We ran r²SCAN on a Si dangling bond (backed by two O and one Si) with added OH near the interface of SiO2 on Si0.75Ge0.25(110) strained to Si (1.4 Å into the amorphous SiO2 from interface 1) (remark: one site in one model; shallow levels aren't counted; a lower structure may be missing) and found that its lowest-energy charge state over the entire Si₀.₇₅Ge₀.₂₅ bandgap is 0.00 e. We ran HISS on a Si dangling bond (backed by two Ge and one O) with added O near the interface of HfO2/SiO2 on Si0.75Ge0.25(001) strained to Si (0.4 Å into the Si0.75Ge0.25 from interface 4, the lower (001) face of Si0.75Ge0.25 against SiO2) (remark: one site in one model; shallow levels aren't counted; a lower structure may be missing; the passivant also bonds to other atoms; includes a wider rearrangement of the stack) and found that its lowest-energy charge state over the entire Si₀.₇₅Ge₀.₂₅ bandgap is -1 e.